Simulation summary

a free-standing (0001) film of 4 cation layers cut from wurtzite (P63mc) ZnO, 2×2 cell, with 1 × (O²⁻ added on the positive face and O²⁻ taken off on the negative face) per 36 Å² cell by HSE06 on r2SCAN+rVV10 geometries (remark: not checked against measurements) -> surface energy per unit area (mean of both faces) 1.5 J/m^2, total energy with respect to the bulk wurtzite structure (space group P63mc) 416.3 meV per cation, vacuum level offset ΔE$_{vac}$ (positive polar face minus negative polar face) 0.05 eV
Cu(401) surface (space group #225), vicinal to (100), no surface reconstruction by LDA on rescaled PBEsol geometries (remark: not checked against measurements) -> surface energy per unit area 2.1 J/m^2 [measured: Cu (Fm-3m): mean surface energy = 1.7 J/m² (solid-vapor)]